Calculated properties

interstitial hydrogen in amorphous indium hafnium oxide (In:Hf = 5:1), model 4 (155 atoms/cell) by HSE06 (relaxed in HSE06) (remark: a learned potential made the glass; the activation energy is too high, to judge by measurements on In-Ga-Zn oxides) → percolation barrier for migration, referenced to the deepest site, charge +1 1.39 eV
O-site vacancy in amorphous quaternary In–Ga–Zn–O, In:Ga:Zn = 10:1:1, model 1 (177 atoms/cell) by HSE06 (relaxed in HSE06) (remark: a learned potential made the glass; not checked against measurements; the highest saddle's energy is only estimated; a lower path may be missing) → percolation barrier for migration, referenced to the deepest site, charge +2 1.77 eV
H interstitial in 4:1:1 (In:Sn:Zn) amorphous In-Sn-Zn oxide, mean across samples by r2SCAN (remark: a learned potential made the glass; the activation energy is too high, to judge by measurements on In-Ga-Zn oxides) → percolation barrier for migration, referenced to the deepest site, charge +1 1.25 eV
H interstitial in 4:1:1 (In:Ga:Sn) amorphous In-Ga-Sn oxide, model 6 (155 atoms/cell) by HSE06 (remark: a learned potential made the glass; the activation energy is too high, to judge by measurements on In-Ga-Zn oxides) → percolation barrier for migration, referenced to the deepest site, charge +1 1.54 eV